Calculated properties

[LDA] V5Co (Cmmm), (010) surface, 12.2 Å film (remark: doubtful: it includes the strain energy of another functional's geometry): surface energy = 3.44 J m⁻²